Calculated properties

Q: What does r2SCAN+rVV10 give for the (100) surface of defect chalcopyrite CdIn2Te4 (I-4)?
A: The surface energy σ is 0.50 J m⁻².

Task: estimate the PBEsol+DMFT at 600 K with a fixed double counting, paramagnetic result for monoclinic Rh<sub>2</sub>Al<sub>9</sub> (P2<sub>1</sub>/c).
Answer: gap in the paramagnetic DMFT spectral function 0.0 eV, m*/m<sub>band</sub> (DMFT) 1.01, coefficient of the T-linear electronic heat capacity per formula unit in DMFT 6.4 mJ/(mol K²), largest DMFT instantaneous local moment m<sub>inst</sub> along the spin quantisation axis 1.09 μ_B and largest screened local moment along one axis from paramagnetic DMFT 0.00 μ_B

Task: estimate the r2SCAN result for tetragonal FeCoPt<sub>2</sub> (P4/mmm).
Answer: E<sub>form</sub> -0.24 eV atom⁻¹

Q: What does r2SCAN with spin-orbit coupling in second variation give for hexagonal Fe<sub>3</sub>PbSi<sub>2</sub> (P6/mmm)?
A: The orbital moment m<sub>L</sub> of the most magnetic atom calculated with r²SCAN is 0.074 μ_B.

Task: estimate the HSE06 result for monoclinic K<sub>2</sub>PbIn<sub>2</sub>O<sub>6</sub> (C2/m).
Answer: theoretical minimum direct band gap 3.19 eV

Q: What does r2SCAN give for shandite-type Ni<sub>3</sub>In<sub>2</sub>S<sub>2</sub>?
A: The volume is 16.1 Å3/atom.

Q: What does r2SCAN+rVV10 give for LiBi2Cl7 (P-1)?
A: The E<sub>form</sub> is -1.36 eV atom⁻¹.

Task: estimate the r2SCAN result for tetragonal Ti<sub>3</sub>PdO (I4/mcm).
Answer: shear modulus 57.3 GPa and Young's modulus of elasticity 155 GPa